Crystal  Space group  Method  Formation energy [eV per atom]
RbLaPuCl6  P-31c, #163  r2SCAN+rVV10  -2.48
Np2AsSe  P4/mmm  r2SCAN  -1.62
Ti3Mo3Ge2Si  P-62m, #189  r2SCAN  -0.54
Cr3O5  C2/c, #15  r2SCAN+U  -2.25
TiFeIr4Zn2  P4/mmm, #123  r2SCAN  -0.53
TiNbPd  P-3m1, #164  r2SCAN  -0.30
La4IrTe2S  P2/m, #10  r2SCAN+rVV10  -1.72
SrHgZn2F8  I-4, #82  r2SCAN  -2.73
FeCoAlSi  F-43m, #216  r2SCAN  -0.40
Sr8RuIr3O16  I-4, #82  r2SCAN  -2.24
Ra2CoF6  I4/mmm, #139  r2SCAN+U  -3.54
Ca2Mg6Zn3  P-62m, #189  r2SCAN  -0.05
Li4MnWO6  C2  r2SCAN+U  -2.27
C10H12N4O  P2/c  r2SCAN+rVV10  -0.09
Mn4Si5O15  P-1  r2SCAN+U  -2.66
TaCoRh2  P4/mmm, #123  r2SCAN  -0.46